Computed values

## Al3P4Tl (space group P3m1)
GFN1-xTB (tight binding) results
Hill shear modulus: 29.91 GPa
Hill-averaged Young's modulus: 76.86 GPa
single-crystal elastic constant C11: 100.3 GPa
single-crystal elastic constant C12: 40.71 GPa
single-crystal elastic constant C13: 32.17 GPa
single-crystal elastic constant C33: 126.6 GPa

## Y3InN (space group Pm-3m)
PET-OMat-S (machine-learned potential) results
Hill shear modulus: 65.94 GPa
Hill-averaged Young's modulus: 157.4 GPa
single-crystal elastic constant C11: 174.3 GPa
single-crystal elastic constant C12: 41.42 GPa
single-crystal elastic constant C44: 65.63 GPa
Voigt-Reuss-Hill Poisson ratio ν_VRH: 0.194